According to DFT-PBEsol, a neutral Y vacancy (V(Y)) in M'-O4TaY (P2/c, monoclinic) (periodic cell with 24 atoms) has a net spin magnetization integrated over the cell of 3 μ_B and a largest atomic spin magnetic moment of 0.557 μ_B.
According to mBJ, a neutral Ga vacancy (V(Ga)) in tetragonal AlGaIn2N4 (I-4, tetragonal) (periodic cell with 32 atoms) has a net spin magnetization integrated over the cell of 3 μ_B and a largest atomic spin magnetic moment of 0.535 μ_B.
At the DFT-PBE level, a neutral F interstitial in rutile GeO2 (P42/mnm) (24-atom cell) shows a net spin magnetization integrated over the cell of 1 μ_B and a largest atomic spin magnetic moment of 0.552 μ_B.
According to DFT-PBE, a neutral H interstitial in CaV2O6 (C2/m) (27-atom cell) has a net spin magnetization integrated over the cell of 1 μ_B and a largest atomic spin magnetic moment of 0.847 μ_B.